Within PET-OMat-S (machine-learned potential), B19 VPt is found to have an E_form of -0.58 eV/atom.

Within r2SCAN, strontium hafnium oxide (space group Cmcm) is found to have a length of lattice vector a of 8.115 Å, a b of 8.215 Å, a c of 8.156 Å, a density of 7.674 g/cm^3 and a mean NN distance of 2.180 Å. As measured, SrHfO3 (orthorhombic perovskite, Pnma) has a density of 7.6 g/cm³.

Within PBEsol, elpasolite Cs2NaYBr6 (space group Fm-3m) is found to have an electron effective mass of 1.19 m₀.

Within r2SCAN, Hg2SiSe4 (space group I-42m) is found to have a directionally averaged hole effective mass (harmonic mean) of 0.570 m₀, a shear modulus (VRH average) of 13.51 GPa, an aggregate Young's modulus Y (VRH) of 35.44 GPa, an elastic stiffness coefficient c11 of 43.52 GPa and an elastic stiffness coefficient c12 of 19.55 GPa.